{"formula": "Cl1 I2 Y3", "case": "2D form", "xc": "r2SCAN meta-GGA", "remark": "doubtful: the cell and its end members may not have kept one structure", "enthalpy of mixing from the two-dimensional end members YCl and YI of the same structure type [meV per atom]": -9.073}
{"formula": "Cl1 I5 Y6", "case": "2D form", "xc": "MACE-MPA-0 (machine-learned potential)", "remark": "doubtful: the cell and its end members may not have kept one structure", "enthalpy of mixing from the two-dimensional end members YCl and YI of the same structure type [meV per atom]": 2.724}